First-principles data

HSE06 gives Ge substituting for Si in LaAuZn2Si [C2] (1 in 5) a density of states within about 0.4 eV of the Fermi energy of 0.293 states/eV per atom.

r²SCAN predicts that Si substituting for Ga in Mn3GaC [R-3m] (1 in 7) has a density of states within about 0.4 eV of the Fermi energy of 0.517 states/eV per atom, a spin polarisation in the vicinity of the Fermi level of -32.23 %, a net μ_spin per cell of 67 μB and a maximum local spin moment of 3.115 μB.

PBEsol predicts that substitutional Zr on the Ti site (Zr_{Ti}) in L21 TiCu2Al (1 out of 8) has a density of states within about 0.4 eV of the Fermi energy of 0.449 states/eV per atom.

MS-B86bl gives substitutional P on the C site (P_{C}) (next to 3 Mo and 3 Nb) in Nb2Mo2AlC3 [P63/mmc, #194] (4.17% P-doped) a density of states within about 0.4 eV of the Fermi energy of 0.473 states/eV per atom.